First-principles data

compound & space group & functional & unscreened free-electron (Drude) plasma energy [eV] & lowest of the three principal unscreened plasma energies [eV] & lowest plasmon energy ħω_pl [eV] & −ε$_1$/ε$_2$ at 633 nm & percentage of solar radiation absorbed by an opaque slab [%] & visible transmittance T$_{vis}$ at a film thickness of 10 nm [%] \\
\hline
Ti4N3 & Cmmm & r2SCAN meta-GGA & 4.05 & 3.54 & 12.36 & 0.24 & 40 & 22 \\